Computed values

Sn4S6TeSe in Pm by r2SCAN+rVV10 (remark: doubtful: it includes the strain energy of another functional's geometry) -> mixing enthalpy with respect to Pmn21 Sn2S3Se and Pmn21 Sn2S3Te 2.525 meV atom⁻¹